First-principles data

HSE06 run on Ca2TeO5 (space group C2/c) finished: calculated energy gap = 4.2 eV